pseudomorphic Nb on bare c-TaN(100)
functional: GGA-PBEsol
remark: the same calculation in r2SCAN+rVV10 missed its lab check on wetting; depends on the slab's thickness, as the crystal is unstable; a soft, vacancy-free slab, unlike the real crystal; the slab's layers can slide, which moves energies by 0.2 eV
energy per atom to add monolayer 1 from the unstrained bulk metal (negative if it wets): 0.42 eV
energy per atom to add monolayer 2 from the unstrained bulk metal: 0.07 eV
change in surface energy from the first monolayer, against the bulk metal: 0.70 J/m²

pseudomorphic Fe film on fcc Co(100)
functional: RPBE
remark: the same calculation in r2SCAN+rVV10 missed its lab check on wetting
energy per atom to add monolayer 1 from the unstrained bulk metal (negative if it wets): 0.03 eV
energy per atom to add monolayer 2 from the unstrained bulk metal: 0.05 eV
energy per atom to add monolayer 3 from the unstrained bulk metal: 0.10 eV
change in surface energy from the first monolayer, against the bulk metal: 0.08 J/m²
binding energy per atom of the first monolayer against free atoms (positive if bound): 4.24 eV
energy per atom to bury the first monolayer under the substrate's top layer: 0.01 eV

pseudomorphic Pt/Ir(100)
functional: r²SCAN+rVV10
remark: this method missed its lab check on wetting
energy per atom to add monolayer 1 from the unstrained bulk metal (negative if it wets): -0.54 eV
energy per atom to add monolayer 2 from the unstrained bulk metal: 0.03 eV
energy per atom to add monolayer 3 from the unstrained bulk metal: 0.08 eV
change in surface energy from the first monolayer, against the bulk metal: -1.17 J/m²
binding energy per atom of the first monolayer against free atoms (positive if bound): 6.65 eV
energy per atom to bury the first monolayer under the substrate's top layer: 0.85 eV

pseudomorphic Ag/Ta(110)
functional: GGA-PBEsol
remark: the same calculation in r2SCAN+rVV10 missed its lab check on wetting
energy per atom to add monolayer 1 from the unstrained bulk metal (negative if it wets): -0.42 eV
energy per atom to add monolayer 2 from the unstrained bulk metal: -0.10 eV
energy per atom to add monolayer 3 from the unstrained bulk metal: 0.07 eV
change in surface energy from the first monolayer, against the bulk metal: -0.88 J/m²
binding energy per atom of the first monolayer against free atoms (positive if bound): 3.50 eV
energy per atom to bury the first monolayer under the substrate's top layer: 1.31 eV

pseudomorphically strained Cu thin film on an adsorbate-free Ta-terminated θ-TaN(0001) substrate
functional: RPBE
remark: the same calculation in r2SCAN+rVV10 missed its lab check on wetting
energy per atom to add monolayer 1 from the unstrained bulk metal (negative if it wets): -0.41 eV
energy per atom to add monolayer 2 from the unstrained bulk metal: 0.02 eV
energy per atom to add monolayer 3 from the unstrained bulk metal: 0.21 eV
change in surface energy from the first monolayer, against the bulk metal: -0.89 J/m²
binding energy per atom of the first monolayer against free atoms (positive if bound): 3.45 eV

pseudomorphic Ni on Ir(100)
functional: RPBE
remark: the same calculation in r2SCAN+rVV10 missed its lab check on wetting
energy per atom to add monolayer 1 from the unstrained bulk metal (negative if it wets): -0.33 eV
energy per atom to add monolayer 2 from the unstrained bulk metal: 0.18 eV
energy per atom to add monolayer 3 from the unstrained bulk metal: 0.06 eV
change in surface energy from the first monolayer, against the bulk metal: -0.70 J/m²
binding energy per atom of the first monolayer against free atoms (positive if bound): 4.46 eV
energy per atom to bury the first monolayer under the substrate's top layer: 0.50 eV

pseudomorphic Pb on bare ZrN(100)
functional: RPBE
remark: the same calculation in r2SCAN+rVV10 missed its lab check on wetting
energy per atom to add monolayer 1 from the unstrained bulk metal (negative if it wets): 0.16 eV
energy per atom to add monolayer 2 from the unstrained bulk metal: 0.06 eV
change in surface energy from the first monolayer, against the bulk metal: 0.25 J/m²
binding energy per atom of the first monolayer against free atoms (positive if bound): 2.34 eV

epitaxial Re film lattice-matched in plane to single-layer WSe$_2$
functional: r²SCAN+rVV10
remark: this method missed its lab check on wetting; a form with a torn or sheared substrate is lower
energy per atom to add monolayer 1 from the unstrained bulk metal (negative if it wets): 4.95 eV
energy per atom to add monolayer 2 from the unstrained bulk metal: -1.00 eV
change in surface energy from the first monolayer, against the bulk metal: 8.41 J/m²
binding energy per atom of the first monolayer against free atoms (positive if bound): 3.01 eV

pseudomorphic Re/Nb(100)
functional: r²SCAN+rVV10
remark: this method missed its lab check on wetting
energy per atom to add monolayer 1 from the unstrained bulk metal (negative if it wets): 0.50 eV
energy per atom to add monolayer 2 from the unstrained bulk metal: 0.33 eV
energy per atom to add monolayer 3 from the unstrained bulk metal: 0.15 eV
change in surface energy from the first monolayer, against the bulk metal: 0.73 J/m²
binding energy per atom of the first monolayer against free atoms (positive if bound): 7.46 eV
energy per atom to bury the first monolayer under the substrate's top layer: -0.90 eV

pseudomorphic Os/Ag(100)
functional: GGA-PBEsol
remark: the same calculation in r2SCAN+rVV10 missed its lab check on wetting
energy per atom to add monolayer 1 from the unstrained bulk metal (negative if it wets): 3.07 eV
energy per atom to add monolayer 2 from the unstrained bulk metal: -0.77 eV
energy per atom to add monolayer 3 from the unstrained bulk metal: 0.98 eV
change in surface energy from the first monolayer, against the bulk metal: 5.99 J/m²
binding energy per atom of the first monolayer against free atoms (positive if bound): 6.39 eV
energy per atom to bury the first monolayer under the substrate's top layer: -0.85 eV

pseudomorphic Zn/Ag(111)
functional: GGA-PBEsol
remark: the same calculation in r2SCAN+rVV10 missed its lab check on wetting
energy per atom to add monolayer 1 from the unstrained bulk metal (negative if it wets): -0.01 eV
energy per atom to add monolayer 2 from the unstrained bulk metal: -0.03 eV
energy per atom to add monolayer 3 from the unstrained bulk metal: -0.01 eV
change in surface energy from the first monolayer, against the bulk metal: -0.02 J/m²
binding energy per atom of the first monolayer against free atoms (positive if bound): 1.59 eV
energy per atom to bury the first monolayer under the substrate's top layer: -0.08 eV

pseudomorphic Au/Hf(0001)
functional: RPBE
remark: the same calculation in r2SCAN+rVV10 missed its lab check on wetting; the slab's magnetism may be an artefact
energy per atom to add monolayer 1 from the unstrained bulk metal (negative if it wets): -1.10 eV
energy per atom to add monolayer 2 from the unstrained bulk metal: 0.05 eV
energy per atom to add monolayer 3 from the unstrained bulk metal: 0.19 eV
change in surface energy from the first monolayer, against the bulk metal: -1.94 J/m²
binding energy per atom of the first monolayer against free atoms (positive if bound): 3.55 eV
energy per atom to bury the first monolayer under the substrate's top layer: 0.74 eV

pseudomorphic iridium on TiN(111) with a complete oxygen monolayer in the next nitrogen sites
functional: RPBE
remark: the same calculation in r2SCAN+rVV10 missed its lab check on wetting; an idealized termination
energy per atom to add monolayer 1 from the unstrained bulk metal (negative if it wets): 2.65 eV
energy per atom to add monolayer 2 from the unstrained bulk metal: -0.06 eV
energy per atom to add monolayer 3 from the unstrained bulk metal: 0.19 eV
change in surface energy from the first monolayer, against the bulk metal: 5.50 J/m²
binding energy per atom of the first monolayer against free atoms (positive if bound): 3.87 eV

pseudomorphic Ta/Rh(110)
functional: rev-vdW-DF2
remark: the same calculation in r2SCAN+rVV10 missed its lab check on wetting
energy per atom to add monolayer 1 from the unstrained bulk metal (negative if it wets): -0.50 eV
energy per atom to add monolayer 2 from the unstrained bulk metal: 0.28 eV
energy per atom to add monolayer 3 from the unstrained bulk metal: 0.19 eV
change in surface energy from the first monolayer, against the bulk metal: -0.79 J/m²
binding energy per atom of the first monolayer against free atoms (positive if bound): 8.76 eV
energy per atom to bury the first monolayer under the substrate's top layer: -1.00 eV

pseudomorphic Al overlayer on clean TiN(100)
functional: RPBE
remark: the same calculation in r2SCAN+rVV10 missed its lab check on wetting
energy per atom to add monolayer 1 from the unstrained bulk metal (negative if it wets): 0.34 eV
energy per atom to add monolayer 2 from the unstrained bulk metal: 0.12 eV
energy per atom to add monolayer 3 from the unstrained bulk metal: 0.13 eV
change in surface energy from the first monolayer, against the bulk metal: 0.61 J/m²
binding energy per atom of the first monolayer against free atoms (positive if bound): 2.82 eV

pseudomorphic Ti/Pd(110)
functional: rev-vdW-DF2
remark: the same calculation in r2SCAN+rVV10 missed its lab check on wetting
energy per atom to add monolayer 1 from the unstrained bulk metal (negative if it wets): -1.13 eV
change in surface energy from the first monolayer, against the bulk metal: -1.67 J/m²
binding energy per atom of the first monolayer against free atoms (positive if bound): 6.52 eV
energy per atom to bury the first monolayer under the substrate's top layer: -0.86 eV

pseudomorphic Co/Mo(110)
functional: GGA-PBEsol
remark: the same calculation in r2SCAN+rVV10 missed its lab check on wetting
energy per atom to add monolayer 1 from the unstrained bulk metal (negative if it wets): 0.13 eV
energy per atom to add monolayer 2 from the unstrained bulk metal: 0.34 eV
energy per atom to add monolayer 3 from the unstrained bulk metal: 0.38 eV
change in surface energy from the first monolayer, against the bulk metal: 0.30 J/m²
binding energy per atom of the first monolayer against free atoms (positive if bound): 5.69 eV

pseudomorphic Mg/W(100)
functional: GGA-PBEsol
remark: the same calculation in r2SCAN+rVV10 missed its lab check on wetting
energy per atom to add monolayer 1 from the unstrained bulk metal (negative if it wets): -1.37 eV
energy per atom to add monolayer 2 from the unstrained bulk metal: 0.02 eV
energy per atom to add monolayer 3 from the unstrained bulk metal: 0.04 eV
change in surface energy from the first monolayer, against the bulk metal: -2.20 J/m²
binding energy per atom of the first monolayer against free atoms (positive if bound): 3.08 eV
energy per atom to bury the first monolayer under the substrate's top layer: 3.64 eV

pseudomorphic Al on Ag(110)
functional: RPBE
remark: the same calculation in r2SCAN+rVV10 missed its lab check on wetting
energy per atom to add monolayer 1 from the unstrained bulk metal (negative if it wets): 0.05 eV
energy per atom to add monolayer 2 from the unstrained bulk metal: 0.09 eV
energy per atom to add monolayer 3 from the unstrained bulk metal: -0.10 eV
change in surface energy from the first monolayer, against the bulk metal: 0.07 J/m²
binding energy per atom of the first monolayer against free atoms (positive if bound): 3.10 eV
energy per atom to bury the first monolayer under the substrate's top layer: -0.17 eV

pseudomorphic Nb/Al(100)
functional: rev-vdW-DF2
remark: the same calculation in r2SCAN+rVV10 missed its lab check on wetting
energy per atom to add monolayer 1 from the unstrained bulk metal (negative if it wets): 0.60 eV
energy per atom to add monolayer 2 from the unstrained bulk metal: 0.10 eV
energy per atom to add monolayer 3 from the unstrained bulk metal: 0.16 eV
change in surface energy from the first monolayer, against the bulk metal: 1.17 J/m²
energy per atom to bury the first monolayer under the substrate's top layer: -0.92 eV

pseudomorphic Au overlayer on clean ZrN(100)
functional: GGA-PBEsol
remark: the same calculation in r2SCAN+rVV10 missed its lab check on wetting
energy per atom to add monolayer 1 from the unstrained bulk metal (negative if it wets): 0.55 eV
energy per atom to add monolayer 2 from the unstrained bulk metal: 0.10 eV
energy per atom to add monolayer 3 from the unstrained bulk metal: 0.00 eV
change in surface energy from the first monolayer, against the bulk metal: 0.85 J/m²
binding energy per atom of the first monolayer against free atoms (positive if bound): 3.18 eV

epitaxial Al film lattice-matched in plane to single-layer WSe$_2$
functional: GGA-PBEsol
remark: the same calculation in r2SCAN+rVV10 missed its lab check on wetting
energy per atom to add monolayer 1 from the unstrained bulk metal (negative if it wets): 1.26 eV
energy per atom to add monolayer 2 from the unstrained bulk metal: 0.31 eV
energy per atom to add monolayer 3 from the unstrained bulk metal: 0.17 eV
change in surface energy from the first monolayer, against the bulk metal: 2.19 J/m²
binding energy per atom of the first monolayer against free atoms (positive if bound): 2.55 eV

pseudomorphic vanadium on TiN(111) with a complete oxygen monolayer in the next nitrogen sites
functional: r²SCAN+rVV10
remark: this method missed its lab check on wetting; an idealized termination
energy per atom to add monolayer 1 from the unstrained bulk metal (negative if it wets): 1.32 eV
energy per atom to add monolayer 2 from the unstrained bulk metal: -0.17 eV
energy per atom to add monolayer 3 from the unstrained bulk metal: 0.38 eV
change in surface energy from the first monolayer, against the bulk metal: 2.73 J/m²
binding energy per atom of the first monolayer against free atoms (positive if bound): 3.60 eV

pseudomorphic Fe/Ag(100)
functional: GGA-PBEsol
remark: the same calculation in r2SCAN+rVV10 missed its lab check on wetting
energy per atom to add monolayer 1 from the unstrained bulk metal (negative if it wets): 1.56 eV
energy per atom to add monolayer 2 from the unstrained bulk metal: -0.11 eV
energy per atom to add monolayer 3 from the unstrained bulk metal: 0.07 eV
change in surface energy from the first monolayer, against the bulk metal: 3.04 J/m²
binding energy per atom of the first monolayer against free atoms (positive if bound): 4.10 eV
energy per atom to bury the first monolayer under the substrate's top layer: -0.57 eV